When AuGaSe2 [P42/m] is calculated with PBEsol+D3, the formation energy is -0.20 eV/atom.
We ran r2SCAN on BiGaTeO6 [P312, no. 149] and found that its formation energy is -1.49 eV/atom.
We ran MS-PBEl on the lanthanum nickel oxide LaNiO3 [Imma, no. 74] (remark: doubtful: it includes the strain energy of another functional's geometry) and found that its formation energy is -2.19 eV/atom.
When ScTiCu4ZnAl [P4/mmm, no. 123] is calculated with rMS-RPBEl, the formation energy is -0.32 eV/atom.
When NbOIBr [P1, no. 1] is calculated with SevenNet-l3i5+D3(BJ) (machine-learned potential), the formation energy is -1.55 eV/atom.
When the strontium lead hafnium oxide SrPbHf2O6 [Imm2, no. 44] is calculated with LDA, the formation energy is -3.28 eV/atom.
We ran LDA on HfGeTe [P4/nmm, no. 129] and found that its formation energy is -0.76 eV/atom.
We ran r2SCAN on the Hf-Ir-Al compound HfIrAl [F-43m, no. 216] and found that its formation energy is -0.80 eV/atom.